Computed values

According to r2SCAN, Zr3Pt2C2 in R-3m has a net magnetization of 0.00 μB per atom. At the r2SCAN+rVV10 level, Sr2NbO4 in I4/mmm shows a density of 5.44 g cm⁻³, an energy relative to the most stable decomposition products of 22 meV atom⁻¹, an energy of cohesion of 6.25 eV/atom and a D(EF) of 0.23 per eV per atom. At the r2SCAN level, the Nb3Ni2Si (112) surface in Cmcm (NM calculation) shows a work function Φ of 4.18 eV. At the r2SCAN+rVV10 level, PoO(TeO3) in Pnma shows a net magnetization of 0.00 μB per atom. At the r2SCAN+rVV10 level, NaIn3Se3 in Pnnm shows a density of 5.37 g cm⁻³, an energy relative to the most stable decomposition products of 4 meV atom⁻¹ and an energy of cohesion of 3.21 eV/atom. At the r2SCAN level, ScZr2Co3Sb3 in Imm2 shows a shear modulus of 70 GPa and an E-modulus of 178 GPa. According to r2SCAN, the Ba6ZrTi4TaN12 (100) surface in P21/m has a non-dissociative CH4 adsorption energy with the r2SCAN functional of -0.12 eV. At the r2SCANh level, Mg11BeSnSi11As24 in P1 shows a V/N of 23.2 Å³/atom. At the r2SCAN level, the TaW2Pd (102) surface in P42/mmc shows a work function Φ of 4.50 eV. According to PBE0, LiCa7Mg15GaO24 in P3m1 has a ΔEf of -2.72 eV/atom. At the the study of a defect (r2SCAN, against HSE06's band edges, with one trapped carrier's self-interaction removed) level, Ti-site Al in Pb2Ti4O9F2 in C2/m shows a defect formation energy E_f (EF at midgap, most favorable chemical potentials) of 0.27 eV and an acceptor-related photoluminescence band maximum ħω_max of 1.91 eV. At the r2SCAN level, CuHf4S8 in Pmma shows a net magnetization of 0.00 μB per atom.